Computed values

Q: What does r2SCAN+rVV10 give for the (001) surface of monoclinic thorium ruthenium telluride (Th3RuTe2) in C2/m, No. 12?
A: The E_surf is 1.00 J m-2.

Q: What does r²SCAN give for the (001) surface of tetragonal CaFePH in P4/nmm, No. 129?
A: The E_surf is 1.21 J m-2.

Q: What does r2SCAN+rVV10 give for the (121) surface of tetragonal copper indium selenide (CuIn2Se4) in I-4, No. 82?
A: The E_surf is 0.51 J m-2.

Task: estimate the r²SCAN result for the (110) surface of orthorhombic intermetallic Sc2MgIr3 in Cmmm, No. 65.
Answer: E_surf 2.20 J m-2

Task: estimate the r²SCAN result for the (107) surface of tetragonal barium lanthanum oxide (BaLa2O2) in I4/mmm, No. 139.
Answer: E_surf 0.49 J m-2

Task: estimate the r2SCAN+rVV10 result for the (101) surface of defect chalcopyrite CdIn2Te4 in I-4.
Answer: E_surf 0.46 J m-2

Q: What does r2SCAN+rVV10 give for the (20-23) surface of hexagonal intermetallic NdAgSn in P63mc, No. 186?
A: The E_surf is 1.34 J m-2.

Q: What does r2SCAN+rVV10 give for the (010) surface of monoclinic iron tantalum sulfide (FeTa2S6) in Cm, No. 8 (ISPIN = 1)?
A: The E_surf is 1.26 J m-2.

Q: What does r²SCAN give for the (111) surface of triclinic lead iron zirconium oxide (Pb16FeZr15O48) in P1, No. 1?
A: The E_surf is 1.06 J m-2.

Task: estimate the DFT-LDA result for the (101) surface of orthorhombic yttrium iridium silicide (YIrSi) in Pnma, No. 62.
Answer: E_surf 1.50 J m-2

Q: What does r²SCAN give for the (001) surface of TcFe4 in Fmmm?
A: The E_surf is 2.55 J m-2.

Q: What does r2SCAN+rVV10 give for the (11-20) surface of CsK3 in P63/mmc?
A: The E_surf is 0.12 J m-2.